Calculated properties

At the r2SCAN+rVV10 level, CoMnSe2 in P-3m1 shows a formation enthalpy of -0.55 eV/atom.
At the PBE level, Cs2NaTiF6 in R-3m shows a formation enthalpy of -3.05 eV/atom.
Experimentally, LaP (NaCl type, Fm-3m) has a formation enthalpy of -72.2 kcal/mol. At the PBE level, lanthanum monophosphide (LaP) in P63/mmc shows a formation enthalpy of -1.50 eV/atom.
According to r2SCAN+U, Cs3NiO2(O2)2 in C2/c has a formation enthalpy of -1.09 eV/atom.
According to r²SCAN, Co8H in Cmmm has a formation enthalpy of 0.04 eV/atom.
At the r²SCAN level, Sr2TiO3F2 in P4/nmm shows a formation enthalpy of -3.67 eV/atom.
At the r²SCAN level, BaSrTiGeO6 in R3m shows a formation enthalpy of -2.92 eV/atom.
According to PBE, NaTaH6 in P-6m2 has a formation enthalpy of -0.07 eV/atom.
At the PBE level, KPtTe2 in C2/m shows a formation enthalpy of -0.56 eV/atom.
At the r²SCAN level, Tl2CaO4 in Cmcm shows a formation enthalpy of -1.49 eV/atom.
At the PBE level, Ca2NiMnO6 in P21/c shows a formation enthalpy of -1.93 eV/atom.
In experiments on YI3 (R-3), the formation enthalpy is -147.4 kcal/mol, or -1.598 eV/atom (298 K). According to r2SCAN+rVV10, YI3 in R-3 has a formation enthalpy of -1.62 eV/atom.